First-principles data

formula	system	theory	remark	reaction energy per molecule (from the uncoated surface and the gas, negative if favourable) [eV]
pristine α-Al2O3(0001)	ordered monolayer of the phosphonic acid C2H7O3P (R-PO(OH)2 → RPO3H* + H*, R = ethyl, H* on a surface anion), 2.56 molecules/nm², 1 per cell	r²SCAN+rVV10 on rev-vdW-DF2 geometries	not checked against measurements; protons moved, so the layer isn't quite the equation's product; includes a rearrangement of the surface	-4.83